DFT results

crystal, symmetry, system, method, remark, result
monoclinic KH2PO3S, Cm, "+3% (100) biaxial strain, out-of-plane dimension fixed", PBEsol, -, mean distance to the nearest neighbour 1.512 Å; shortest distance from K to its first shell of neighbours 2.887 Å; longest distance from K to its first shell of neighbours 3.257 Å
Ti3Nb2N5, R-3m, -, r²SCAN, -, density 6.625 g/cm³; mean distance to the nearest neighbour 2.143 Å; lattice constant a 3.032 Å; lattice constant c 37.74 Å; mean distance from the Ti site to its 6 nearest neighbours 2.125 Å
orthorhombic ordered AgIn0.5Ga0.5Te2, Ama2, biaxially strained by +2% in the (001) plane, PBE, -, volume 34.1 Å³ per atom
K2NiF4-type Ca2SiO4, I4/mmm, "+2% biaxial strain in the (110) plane, other dimensions held", HSE06@PBE, -, calculated band gap 6.37 eV
trigonal tin carbide, P3m1, -, LDA, -, volume 16.0 Å³ per atom
orthorhombic ordered Al0.25In0.25Ga0.5Sb, P222, -, r²SCAN, -, formation energy 0.06 eV per atom
Al3NAs2, I-4m2, -, PBE+D3(BJ), -, shear modulus (Hill average) 48.41 GPa; Young's modulus (Hill average) 123.7 GPa; elastic constant C11 178.9 GPa; elastic constant C12 51.52 GPa; elastic constant C13 70.05 GPa
rhombohedral ZnIn2P2Br2, R3m, -, r²SCAN, -, density of states within about 0.4 eV of the Fermi level 0.269 states/eV per atom
wurtzite copper iodide, P63mc, "uniaxial ε_[0001] = +3%, ε_⊥ = 0", LDA, -, "energy relative to the unstrained cell 6.984 meV/atom; uniaxial stress, positive in tension 2.859 GPa"
orthorhombic ordered LaCl1.5I1.5, Amm2, +1.5% axial strain in the [100] direction, PBE+D3(BJ), -, lattice constant a 9.592 Å; lattice constant b 4.287 Å; lattice constant c 12.33 Å; density 5.011 g/cm³; mean distance to the nearest neighbour 3.020 Å; shortest distance from I to its first shell of neighbours 3.256 Å
trigonal TiWN, P31m, -, PBE, without LO-TO splitting, highest zone-center phonon frequency 629 cm⁻¹
monoclinic Fe8Co5Ni3, P2/m, biaxially strained by +1.6% in the (001) plane, EAM (force field), doubtful: it relaxed to a cell whose proportions differ from the given one's by over 8%, volume 11.5 Å³ per atom